DFT results

SrLaAgSe3 (space group P21/m); r2SCAN+SOC; computed band-gap energy: 1.53 eV
CaCuBi (space group P63mc), (10-10) surface, 11.9 Å film; HSE06 hybrid DFT (remark: doubtful); computed band-gap energy: 0.29 eV
W₃LuLaO₁₂ (space group Cc, #9); LAK; computed band-gap energy: 4.29 eV
Ga2AsSb (space group I-42d), (110) surface, 8.4 Å film; DFT (PBEsol); computed band-gap energy: 0.75 eV [expt.: bulk GaAs0.5Sb0.5 (alloy, F-43m): band gap 0.81 eV]
Ni₈Ti₃Sc (space group R3m, #160); HSE06 hybrid DFT; computed band-gap energy: 0.00 eV
Ba2PtGa (space group R3m); HISS; computed band-gap energy: 0.00 eV
RuCa₄O₆ (space group R3̄c, #167); DFT (PBEsol); computed band-gap energy: 0.00 eV
IrRuSrSi₂ (1 0 0) (space group I4̄m2, #119), 8.3 Å film; DFT-LDA; computed band-gap energy: 0.00 eV
Cu₄Si₂TeSe₅ (space group P1, #1); revPBE0; computed band-gap energy: 1.99 eV
Ga₃IrLa (1 0 0) (space group I4mm, #107), 6.4 Å film; SCAN+rVV10; computed band-gap energy: 0.00 eV
VTa₂C₂, film, in (112̄0) orientation,, about 9 Å thick (on the ordered crystal's own axes), with Hf for the outermost Ta; HSE06 hybrid DFT; computed band-gap energy: 0.00 eV
ScCoBN (space group P4/nmm), (100) surface, 6.6 Å film; HSE06 hybrid DFT; computed band-gap energy: 0.00 eV
KCd2F5 (space group Immm), (100) surface, 7.0 Å film; HSE06 hybrid DFT; computed band-gap energy: 5.37 eV
Co₂ScLaGeSi (space group Imm2, #44); HSE06 hybrid DFT (remark: doubtful); computed band-gap energy: 0.24 eV
PbSn (space group I4̄m2, #119); MGGAC; computed band-gap energy: 0.00 eV
Mg3H4Si2O9 (space group P31m), sheet, 1 layer; HSE06+D3; computed band-gap energy: 4.83 eV